With r2SCAN, we obtain for Sr32V7MoN32 (space group P1) a ρ_calc of 4.56 g/cc, an E_hull (compound itself excluded from the hull) of 23 meV/atom and an atomization energy per atom of 4.55 eV per atom. With PBEsol, we obtain for B82-AlZr2 a ρ_calc of 5.81 g/cc, an E_hull (compound itself excluded from the hull) of 22 meV/atom and a density of states at the Fermi energy of 0.89 per eV per atom. Experiment gives AlZr2 (phase not stated) a density of 5.654 g/cm³ (X-ray density). With r2SCAN, we obtain for Ba2ZrO3 (barium zirconium oxide) (space group Immm) a ρ_calc of 5.97 g/cc, an E_hull (compound itself excluded from the hull) of 121 meV/atom, an atomization energy per atom of 5.92 eV per atom and a density of states at the Fermi energy of 0.12 per eV per atom. Calculations on intermetallic Fe3Pt4Cu (space group P4/mmm) with r2SCAN yield a ρ_calc of 15.22 g/cc, an E_hull (compound itself excluded from the hull) of 22 meV/atom, an atomization energy per atom of 5.39 eV per atom and a density of states at the Fermi energy of 0.59 per eV per atom. With r2SCAN, we obtain for Fe6Ge4HfSi2 (space group P6/mmm) a ρ_calc of 8.23 g/cc, an E_hull (compound itself excluded from the hull) of -7 meV/atom, an atomization energy per atom of 4.81 eV per atom and a density of states at the Fermi energy of 0.30 per eV per atom. Calculations on Mn3Si (manganese silicide) (space group I4/mmm) with r2SCAN yield a ρ_calc of 6.66 g/cc, an E_hull (compound itself excluded from the hull) of -31 meV/atom, an atomization energy per atom of 3.87 eV per atom and a density of states at the Fermi energy of 0.40 per eV per atom. In the lab, Mn3Si (cubic, Fm-3m) shows a density of 6.6 g/cm³. With r2SCAN, we obtain for intermetallic Ag3Cd (space group P4/mmm) a ρ_calc of 10.04 g/cc, an E_hull (compound itself excluded from the hull) of 28 meV/atom and a density of states at the Fermi energy of 0.27 per eV per atom. Calculations on Sr2Pt7AlP3 (space group I-4m2) with r2SCAN yield a ρ_calc of 12.22 g/cc, an E_hull (compound itself excluded from the hull) of 7 meV/atom, an atomization energy per atom of 5.36 eV per atom and a density of states at the Fermi energy of 0.33 per eV per atom.